formula & space group & case & functional & remark & result & experimental value \\
\hline
C54 TiGe2 & Fddd & (001) surface, 10.9 Å film & PET-OMat-S (machine-learned potential) & - & surface energy 1.33 J/m2 & - \\
1T-PtSe2 & P-3m1 & - & LDA & - & DOS within ~0.2 eV of E_F 0.250 states/eV per atom; average Fermi velocity 4.836 10⁵ m/s & - \\
CuAu-type NaBi(110) slab & - & 7.2 Å thick film & AM05 & - & surface energy 0.44 J/m2 & - \\
orthorhombic CoAuSi2(010) slab & Pmn2_1, #31 & 11.0 Å thick film & PBEsol & doubtful: it includes the strain energy of another functional's geometry & surface energy 1.58 J/m2 & - \\
CsH2AsO4 & P21/m & - & r2SCAN & - & mean electronic dielectric constant ε_∞ 2.481; mean long-wavelength refractive index 1.575 & CsH2AsO4 (I-42d): refractive index 1.57 (single crystal, at 532 nm, in the basal plane, 293 K) \\
trigonal TiNb3Mo2C3 & P3m1, #156 & - & LAK & doubtful: it includes the strain energy of another functional's geometry & ΔH_f -0.47 eV per atom & - \\
RhCuAl4 & I422 & (100) surface, 6.0 Å film & PBEsol & - & mean distance to the closest neighbouring atom 2.463 Å; film thickness measured between the outermost atomic centers 4.804 Å; minimum distance between any two atoms 2.440 Å & - \\
tetragonal LaSiGeTaO8(100) slab & I-4m2, #119 & 3.5 Å thick film & r2SCAN & - & VBM depth below vacuum 6.96 eV & - \\
monoclinic K5Cl3Br2 & C2/m, #12 & - & PBE & - & lowest optical phonon frequency at Γ (imaginary shown as negative) 52.11 cm-1 & - \\
orthorhombic Cd2ZnS2Se(010) slab & Imm2, #44 & 18.2 Å thick film & HSE06@PBE & - & calculated lowest direct band-gap energy E_dir 2.252 eV & - \\
HfZr3C2N2 & Cm & - & PBE & - & unit cell dimension a 10.88 Å; length of lattice vector b 3.282 Å; unit-cell edge length c 5.682 Å; β angle of the conventional unit cell 100.0 degrees & - \\
InGaS2 & - & neutral Ga-on-In antisite in a sheet, 36-atom cell & HSE06 & doubtful & VBM depth below vacuum 6.66 eV & - \\